First-principles data

With ωB97M-V//r2SCAN+rVV10, we obtain for HCl adsorbed on OH-terminated amorphous InGaZnO4 (6.9 OH nm⁻²) (coverage 0.86 per nm², reacted: split into Cl (on In) and H (on O), 1 Cl-H bond opened) (remark: not checked against measurements; one small patch, and a learned potential made the glass; the surface is metastable, as it has a lower form; other products may be lower) a reactive adsorption energy from the gas (negative if exothermic) of -1.56 eV.

Calculations on the reaction AlH(CH3)2Cl* + Cu* → Al(CH3)2Cl* + CuH* on Al-terminated θ-CuAl2(001) with rev-vdW-DF2 yield a Al-H distance in the transition state (breaking bond) of 2.93 Å, a H-Cu distance in the transition state (forming bond) of 2.28 Å, a magnitude of the transition state's imaginary frequency (rigid slab) of 489 cm-1, a net Bader charge on the adsorbate in the transition state of -2.00 e and a zero-point correction to the forward barrier of -0.06 eV.